- MgI2, 2D slab: PBE+D3(BJ) hole mass (harmonic mean over directions) 0.831 m_e
- SnO in Fm-3m, with the lattice vectors of NiO: GGA-PBE mean distance to the nearest neighbour 2.080 Å, mean distance from the Sn site to its 6 nearest neighbours 2.080 Å
- Sr2ZrRuO6 in P4/mbm, -1% axial strain in the [110] direction: optB88-vdW density of states within about 0.4 eV of the Fermi level 0.419 states/eV per atom, energy relative to the unstrained cell 0.797 meV/atom, uniaxial stress, positive in tension -2.119 GPa
- InGa5N6 in Cm, +3% equibiaxial strain in (001): GGA-PBEsol volume 12.4 Å³ per atom
- LTO La2NiO4: PBE+U net magnetic moment 0.00 μB per atom
- LaBi2O4Cl in P4/mmm: GGA-PBEsol elastic constant C13 30.72 GPa, elastic constant C33 85.53 GPa, elastic constant C44 12.14 GPa, Poisson's ratio (Hill average) 0.317, longitudinal speed of sound in a polycrystal 3.740 km/s, transverse speed of sound in a polycrystal 1.938 km/s
- SrMnPb2 in I4/mmm: GGA-PBE (remark: not the ground state) volume 30.3 Å³ per atom
- NaNbO3 in Pnma: DFT-LDA computed band gap 1.90 eV [measured: NaNbO3 (Pbcm): band gap 3.4 eV (photoconductivity)]